Within MACE-MPA-0 (machine-learned potential), lithium orthoantimonate (I4/mmm) is found to have an E$_f$ of -1.94 eV/atom. SnGeSb4Te8 (Cm) was studied in PET-OMat-S+D3(BJ) (machine-learned potential), where its E$_f$ equals -0.15 eV/atom.